Relaxed structures from a DFT study of Ga on Si's site at the Si core of the 30° Shockley partial in SiC (F-43m)

They can include metastable forms and reference structures, such as a clean host or a free molecule. Learned potentials proposed many of the starting structures, and made any amorphous part.

The defect in the dipole's cell (C288GaSi287, charge -1), relaxed in r2SCAN:
576
Lattice="16.4965 -15.1155 0.7512 15.6266 15.1155 -0.6638 0 0 12.3218" pbc="T T T"
C 9.609 7.23 -0.277
Si 20.342 5.345 -0.166
C 20.322 7.225 -0.172
Si 11.408 7.853 -0.188
Si 22.092 7.859 -0.227
C 11.431 9.734 -0.163
C 16.853 2.196 -0.056
Si 13.273 2.825 -0.093
Si 18.619 2.829 -0.081
C 13.224 4.708 -0.144
C 18.573 4.713 -0.124
Si 15.004 5.337 -0.123
C 14.988 7.222 -0.133
Si 16.767 7.85 -0.128
C 16.774 9.736 -0.103
Si 13.221 10.371 -0.104
Si 18.549 10.361 -0.122
C 18.572 12.247 -0.07
Si 11.667 0.301 0.04
C 13.289 12.261 -0.025
Si 15.074 12.896 -0.011
C 9.974 -0.362 0.115
Si 9.987 -2.252 0.229
Si 20.626 -2.189 0.176
C 22.519 -5.331 0.312
C 24.324 -2.758 0.321
Si 8.252 -4.815 0.367
Si 24.319 -4.673 0.376
C 8.273 -2.994 0.361
C 6.463 -5.391 0.454
Si 4.706 -2.234 0.548
Si 26.17 -2.179 0.653
C 4.737 -0.337 0.659
Si 3.049 0.318 0.746
C 31.69 -0.322 0.85
Si 29.932 0.316 0.901
C 3.238 2.211 0.915
C 26.312 -0.282 0.966
Si 5.058 2.822 0.974
Si 26.526 2.899 1.142
C 5.099 4.715 1.057
C 26.544 4.772 1.174
Si 6.905 5.323 1.187
Si 8.711 7.878 1.236
C 7.369 -0.502 1.26
C 8.786 2.145 1.317
C 24.753 2.351 1.259
C 10.526 4.701 1.326
Si 22.994 5.389 1.289
C 22.982 7.257 1.297
Si 10.566 2.811 1.383
Si 21.273 2.844 1.401
C 15.904 4.709 1.426
C 21.235 4.729 1.366
Si 12.316 5.332 1.381
Si 17.678 5.338 1.416
C 12.308 7.218 1.365
C 17.659 7.222 1.407
Si 19.433 7.849 1.379
Si 14.094 7.85 1.405
C 14.112 9.738 1.434
C 19.432 9.73 1.4
Si 15.895 10.368 1.449
C 23.089 -0.308 1.49
Si 19.601 0.319 1.549
C 14.181 2.193 1.471
C 19.515 2.205 1.465
Si 15.952 2.824 1.472
C 15.944 12.258 1.514
Si 17.724 12.894 1.5
C 12.524 -0.325 1.618
C 17.843 -0.318 1.582
Si 9.001 0.27 1.571
Si 14.28 0.309 1.581
Si 24.733 0.527 1.592
C 14.406 -12.9 1.697
Si 16.186 -12.273 1.674
C 16.232 -10.381 1.732
Si 18.018 -9.754 1.743
Si 16.218 -4.719 1.737
C 16.169 -2.834 1.687
Si 12.608 -2.21 1.705
Si 17.939 -2.203 1.682
Si 12.69 -9.736 1.782
C 12.69 -7.854 1.799
C 18.031 -7.863 1.764
Si 14.464 -7.231 1.766
Si 19.82 -7.237 1.798
C 14.444 -5.346 1.753
C 19.809 -5.346 1.778
Si 10.886 -4.734 1.817
Si 21.6 -4.71 1.823
C 10.853 -2.852 1.781
C 21.555 -2.821 1.759
Si 7.359 -2.303 1.841
Si 23.34 -2.159 1.773
C 23.416 -7.884 1.916
Si 9.134 -7.247 1.898
C 9.123 -5.378 1.91
C 25.222 -5.329 1.959
Si 5.576 -4.764 2.009
C 5.591 -2.892 2.038
Si 27.032 -4.724 2.109
Si 5.798 0.275 2.115
C 27.071 -2.832 2.202
Si 28.888 -2.219 2.267
C 2.194 -0.326 2.28
Si 0.444 0.314 2.331
C 29.035 -0.321 2.422
Si 27.299 0.322 2.51
C 5.99 2.154 2.505
C 27.38 2.228 2.651
Si 25.66 5.387 2.735
Si 7.817 2.747 2.779
Si 23.892 2.946 2.827
C 7.814 4.665 2.764
C 23.876 4.801 2.818
Si 9.608 5.322 2.839
C 9.61 7.228 2.805
C 22.163 2.225 2.942
C 13.222 4.702 2.937
Si 20.343 5.348 2.914
C 14.99 7.22 2.948
C 20.324 7.23 2.909
Si 11.407 7.853 2.889
Si 22.094 7.867 2.853
C 11.425 9.746 2.911
Si 22.227 0.33 3.04
C 11.483 2.183 2.966
C 16.856 2.197 3.024
Si 13.267 2.817 2.99
Si 18.62 2.83 2.999
C 18.574 4.715 2.956
Si 15.004 5.334 2.958
Si 16.77 7.85 2.953
C 16.782 9.738 2.977
Si 13.219 10.37 2.975
Si 18.56 10.366 2.958
C 13.267 12.262 3.05
C 18.607 12.258 3.009
C 15.19 -0.321 3.126
C 20.485 -0.309 3.117
Si 11.584 0.302 3.133
Si 16.945 0.311 3.108
Si 15.062 12.895 3.067
C 17.062 -12.904 3.204
Si 18.857 -12.275 3.214
C 13.508 -2.84 3.244
C 18.852 -2.832 3.246
Si 15.269 -2.206 3.215
C 9.79 -0.343 3.216
Si 13.53 -12.267 3.256
C 13.567 -10.375 3.306
C 18.906 -10.383 3.284
Si 20.702 -9.761 3.338
Si 15.346 -9.75 3.282
C 15.354 -7.86 3.302
Si 17.135 -7.234 3.301
C 11.784 -5.357 3.342
C 17.118 -5.346 3.286
Si 13.55 -4.723 3.293
Si 18.901 -4.719 3.301
Si 9.943 -2.219 3.314
Si 20.631 -2.195 3.26
C 10.03 -7.863 3.412
C 20.721 -7.864 3.353
Si 11.801 -7.235 3.351
Si 22.518 -7.236 3.428
C 22.522 -5.329 3.393
C 24.331 -2.748 3.403
C 6.455 -5.373 3.535
Si 8.217 -4.735 3.454
Si 24.322 -4.674 3.461
C 8.179 -2.817 3.453
Si 4.77 -2.243 3.625
Si 26.185 -2.187 3.731
C 4.95 -0.349 3.716
Si 3.148 0.303 3.809
C 31.658 -0.323 3.934
Si 29.906 0.315 3.993
Si 24.775 0.526 3.959
C 3.263 2.198 3.989
Si 5.074 2.811 4.048
C 26.421 -0.316 4.054
C 5.105 4.709 4.13
Si 26.539 2.9 4.226
C 24.781 2.343 4.345
C 26.549 4.772 4.253
Si 6.907 5.321 4.264
Si 8.71 7.876 4.318
C 8.751 2.126 4.416
C 10.518 4.691 4.409
C 21.233 4.729 4.446
Si 22.992 5.389 4.375
C 12.306 7.213 4.44
C 22.981 7.257 4.377
C 14.183 2.193 4.55
C 19.511 2.205 4.545
Si 10.552 2.796 4.47
Si 21.269 2.844 4.485
C 15.904 4.709 4.506
Si 12.313 5.327 4.459
Si 17.678 5.338 4.496
C 17.658 7.221 4.489
Si 14.093 7.848 4.484
Si 19.432 7.848 4.461
C 14.112 9.736 4.509
C 19.43 9.728 4.485
Si 15.895 10.368 4.526
C 23.195 -0.273 4.595
Si 14.283 0.308 4.643
Si 19.589 0.319 4.639
Si 15.953 2.824 4.552
C 15.945 12.258 4.583
Si 17.726 12.894 4.569
C 12.531 -0.328 4.666
C 17.835 -0.318 4.665
C 14.396 -12.902 4.778
Si 16.18 -12.272 4.755
C 16.229 -10.38 4.813
Si 18.015 -9.752 4.824
C 18.031 -7.861 4.845
Si 14.464 -7.231 4.848
C 14.443 -5.347 4.835
Si 16.217 -4.72 4.819
C 10.854 -2.857 4.836
C 16.167 -2.835 4.768
C 21.57 -2.809 4.838
Si 12.608 -2.213 4.773
Si 17.936 -2.204 4.762
Si 8.928 0.262 4.823
Si 12.692 -9.735 4.864
C 12.69 -7.854 4.881
Si 19.821 -7.234 4.88
C 19.813 -5.342 4.858
Si 10.887 -4.737 4.883
Si 21.605 -4.703 4.906
Si 23.367 -2.143 4.871
C 23.416 -7.886 4.995
Si 9.134 -7.249 4.959
C 9.124 -5.382 4.956
C 25.22 -5.331 5.039
Si 5.573 -4.769 5.102
Si 7.337 -2.296 5.104
Si 27.028 -4.728 5.194
C 5.579 -2.901 5.152
C 27.062 -2.836 5.268
C 2.205 -0.324 5.323
Si 28.879 -2.214 5.354
Si 0.45 0.314 5.387
Si 5.721 0.291 5.369
C 29.007 -0.317 5.524
Si 27.247 0.332 5.617
C 5.957 2.178 5.604
C 7.341 -0.489 5.683
C 27.378 2.231 5.735
C 7.808 4.672 5.846
Si 25.655 5.388 5.814
Si 7.797 2.761 5.87
Si 23.898 2.902 5.899
C 23.879 4.778 5.892
Si 9.605 5.324 5.92
C 9.609 7.226 5.885
Si 22.091 7.86 5.934
C 11.5 2.185 6.044
C 22.16 2.224 6.017
C 13.224 4.708 6.018
C 18.572 4.713 6.037
Si 15.004 5.337 6.039
Si 20.341 5.345 5.995
C 14.988 7.222 6.029
C 20.322 7.225 5.99
Si 11.408 7.849 5.966
Si 16.767 7.85 6.033
C 11.431 9.729 5.981
Si 18.549 10.361 6.04
Si 22.259 0.338 6.106
C 16.853 2.196 6.105
Si 13.273 2.825 6.069
Si 18.618 2.829 6.081
C 16.774 9.735 6.059
Si 13.221 10.37 6.051
C 18.572 12.247 6.092
C 13.287 12.26 6.118
Si 15.071 12.895 6.142
C 15.173 -0.32 6.21
C 20.499 -0.305 6.179
Si 11.667 0.301 6.201
Si 16.936 0.31 6.19
C 17.065 -12.905 6.277
Si 13.527 -12.269 6.341
Si 18.86 -12.277 6.288
C 13.498 -2.836 6.326
C 18.847 -2.832 6.32
Si 15.263 -2.205 6.295
Si 20.624 -2.192 6.333
C 9.974 -0.362 6.276
C 13.567 -10.376 6.388
C 18.907 -10.385 6.358
Si 15.345 -9.751 6.364
Si 20.703 -9.767 6.414
C 15.354 -7.862 6.383
C 20.72 -7.87 6.432
Si 11.796 -7.231 6.432
Si 17.134 -7.235 6.382
C 11.775 -5.35 6.423
C 17.118 -5.348 6.366
Si 13.545 -4.721 6.374
Si 18.899 -4.719 6.381
Si 9.987 -2.252 6.39
C 10.021 -7.851 6.492
Si 22.516 -7.24 6.508
C 22.517 -5.334 6.474
Si 8.252 -4.815 6.528
Si 24.317 -4.678 6.545
C 8.273 -2.994 6.522
C 24.318 -2.76 6.487
C 6.463 -5.391 6.615
Si 4.707 -2.234 6.71
Si 26.165 -2.184 6.815
C 4.737 -0.337 6.821
Si 3.048 0.318 6.907
C 31.686 -0.322 7.007
C 26.306 -0.287 7.128
Si 29.925 0.312 7.066
C 3.238 2.21 7.076
Si 5.058 2.821 7.135
C 5.098 4.713 7.218
Si 26.524 2.895 7.301
C 26.542 4.77 7.331
Si 6.904 5.321 7.348
C 7.369 -0.502 7.421
C 24.752 2.344 7.422
Si 22.994 5.388 7.448
Si 8.709 7.879 7.398
C 8.786 2.145 7.477
Si 10.566 2.811 7.544
C 10.525 4.701 7.488
C 21.235 4.728 7.526
Si 12.314 5.336 7.541
C 12.305 7.223 7.525
C 22.982 7.257 7.457
Si 19.432 7.849 7.541
C 14.181 2.194 7.633
C 19.515 2.204 7.625
Si 15.952 2.824 7.633
Si 21.273 2.843 7.563
C 15.904 4.709 7.587
Si 17.678 5.338 7.577
C 17.658 7.222 7.569
Si 14.092 7.853 7.566
C 14.107 9.741 7.593
C 19.431 9.73 7.561
Si 15.891 10.37 7.61
C 17.843 -0.319 7.742
C 23.083 -0.316 7.651
Si 9.001 0.27 7.732
Si 14.28 0.309 7.742
Si 19.602 0.318 7.71
C 15.937 12.259 7.672
Si 17.72 12.893 7.66
Si 16.184 -12.275 7.835
C 16.168 -2.835 7.847
Si 17.939 -2.204 7.841
C 12.524 -0.325 7.779
Si 24.728 0.518 7.765
C 14.404 -12.903 7.856
C 16.231 -10.382 7.893
Si 18.016 -9.756 7.904
Si 12.689 -9.737 7.943
C 18.028 -7.866 7.925
Si 14.463 -7.232 7.927
C 19.802 -5.351 7.938
C 14.443 -5.347 7.913
Si 16.217 -4.72 7.898
C 10.854 -2.852 7.942
C 21.53 -2.827 7.907
Si 12.608 -2.21 7.866
Si 23.314 -2.178 7.943
C 12.689 -7.855 7.959
Si 19.816 -7.24 7.959
Si 10.886 -4.734 7.977
Si 21.59 -4.715 7.985
Si 7.359 -2.303 8.003
C 23.414 -7.888 8.077
Si 9.134 -7.248 8.059
C 9.123 -5.378 8.071
C 25.22 -5.333 8.118
Si 5.576 -4.764 8.171
C 5.591 -2.892 8.199
Si 27.035 -4.722 8.257
C 27.114 -2.873 8.262
Si 5.798 0.274 8.276
Si 28.872 -2.227 8.414
C 2.191 -0.326 8.44
Si 0.441 0.313 8.491
C 29.03 -0.324 8.582
Si 27.295 0.332 8.69
C 5.989 2.154 8.666
C 27.387 2.243 8.803
Si 7.816 2.747 8.94
C 7.814 4.665 8.926
Si 25.66 5.385 8.895
Si 23.89 2.948 8.988
C 23.875 4.803 8.976
Si 9.607 5.325 9
C 9.609 7.229 8.966
Si 22.094 7.867 9.014
C 11.483 2.183 9.127
C 22.162 2.224 9.102
C 13.22 4.705 9.099
C 18.574 4.714 9.116
Si 15.003 5.336 9.12
Si 20.344 5.348 9.074
C 14.988 7.223 9.109
C 20.324 7.23 9.069
Si 11.403 7.863 9.052
Si 16.769 7.852 9.114
C 16.779 9.74 9.138
C 11.421 9.753 9.073
Si 13.212 10.377 9.136
Si 18.558 10.367 9.119
Si 22.23 0.328 9.203
C 16.856 2.197 9.184
Si 13.266 2.819 9.151
Si 18.62 2.83 9.16
C 13.259 12.265 9.209
C 18.603 12.258 9.17
Si 15.051 12.896 9.227
C 15.191 -0.321 9.287
C 20.485 -0.311 9.278
Si 11.585 0.303 9.294
Si 16.945 0.311 9.269
C 17.06 -12.905 9.364
Si 13.53 -12.262 9.415
Si 18.854 -12.277 9.375
C 18.904 -10.386 9.445
Si 15.346 -9.749 9.443
C 17.116 -5.348 9.447
C 13.509 -2.84 9.405
C 18.845 -2.833 9.406
Si 15.27 -2.206 9.375
Si 20.623 -2.198 9.419
C 9.79 -0.343 9.377
C 13.569 -10.371 9.467
Si 20.699 -9.765 9.499
C 15.353 -7.86 9.463
C 20.715 -7.872 9.514
Si 11.801 -7.235 9.512
Si 17.134 -7.235 9.462
C 11.784 -5.357 9.502
Si 13.551 -4.723 9.454
Si 18.898 -4.72 9.462
C 24.21 -2.79 9.528
Si 9.943 -2.219 9.475
C 10.031 -7.864 9.572
Si 22.51 -7.242 9.588
C 22.505 -5.347 9.552
Si 8.217 -4.735 9.615
Si 24.298 -4.67 9.612
C 8.18 -2.817 9.614
C 6.455 -5.373 9.696
Si 4.768 -2.243 9.786
Ga 26.157 -2.19 9.889
C 4.949 -0.349 9.876
Si 3.146 0.303 9.969
C 31.657 -0.322 10.095
Si 24.784 0.537 10.131
C 3.262 2.198 10.149
C 26.438 -0.212 10.239
Si 29.903 0.313 10.154
Si 5.073 2.811 10.209
C 5.104 4.708 10.291
Si 26.538 2.899 10.387
C 26.55 4.774 10.415
Si 6.907 5.322 10.425
C 24.772 2.359 10.506
Si 22.993 5.391 10.535
C 22.982 7.258 10.537
Si 8.71 7.885 10.476
C 8.751 2.127 10.577
Si 10.552 2.798 10.631
Si 21.27 2.844 10.645
C 10.518 4.693 10.57
C 21.234 4.729 10.607
Si 12.311 5.331 10.621
C 12.304 7.22 10.604
C 17.658 7.221 10.649
Si 19.432 7.848 10.622
Si 14.091 7.852 10.645
C 19.429 9.728 10.645
C 14.183 2.194 10.71
C 19.512 2.205 10.706
Si 15.954 2.824 10.712
C 15.905 4.709 10.667
Si 17.678 5.338 10.657
C 14.108 9.74 10.672
Si 15.892 10.37 10.688
C 15.939 12.259 10.746
Si 17.722 12.895 10.73
C 12.532 -0.328 10.827
C 17.836 -0.319 10.827
C 23.196 -0.271 10.758
Si 14.284 0.308 10.804
Si 19.591 0.318 10.8
C 14.395 -12.9 10.938
Si 16.178 -12.272 10.916
C 16.168 -2.834 10.931
Si 12.608 -2.213 10.934
Si 17.937 -2.204 10.925
C 16.229 -10.38 10.974
Si 18.014 -9.752 10.984
Si 12.693 -9.734 11.024
C 12.691 -7.852 11.042
C 18.029 -7.862 11.006
Si 14.464 -7.23 11.009
Si 19.819 -7.236 11.04
C 14.444 -5.346 10.996
C 19.808 -5.344 11.02
Si 10.887 -4.737 11.044
Si 16.218 -4.72 10.98
C 10.855 -2.857 10.997
C 21.551 -2.81 11.006
Si 23.351 -2.149 11.01
Si 8.928 0.263 10.984
Si 9.135 -7.249 11.12
C 9.125 -5.382 11.117
Si 21.6 -4.704 11.063
C 23.416 -7.885 11.155
C 25.219 -5.322 11.196
Si 5.573 -4.769 11.263
C 5.578 -2.901 11.312
Si 7.336 -2.296 11.264
Si 27.032 -4.707 11.365
C 27.118 -2.856 11.527
Si 28.877 -2.217 11.53
C 2.204 -0.324 11.485
Si 0.45 0.314 11.547
Si 5.721 0.291 11.529
C 29.014 -0.313 11.692
C 7.34 -0.489 11.843
Si 27.258 0.356 11.777
C 5.957 2.178 11.765
C 27.385 2.25 11.907
Si 7.797 2.762 12.031
C 7.808 4.673 12.007
Si 25.656 5.389 11.975
Si 23.896 2.91 12.056
C 23.879 4.784 12.056
Si 9.605 5.326 12.081
C 11.5 2.185 12.205
C 22.16 2.227 12.179
C 20.501 -0.303 12.343
Si 22.261 0.34 12.262
C 17.064 -12.904 12.438
Si 18.86 -12.276 12.449
C 15.174 -0.32 12.37
Si 16.936 0.31 12.351
Si 13.53 -12.262 12.503
C 13.57 -10.37 12.549
C 18.907 -10.384 12.519
Si 15.347 -9.748 12.525
C 15.355 -7.859 12.544
Si 17.135 -7.234 12.543
C 17.119 -5.346 12.528
Si 13.545 -4.72 12.535
Si 18.901 -4.717 12.542
C 13.499 -2.836 12.487
C 18.849 -2.83 12.488
Si 15.263 -2.205 12.457
Si 20.704 -9.766 12.575
C 20.721 -7.868 12.593
Si 11.797 -7.231 12.593
C 11.775 -5.349 12.584
C 10.022 -7.85 12.653
Si 22.517 -7.237 12.667
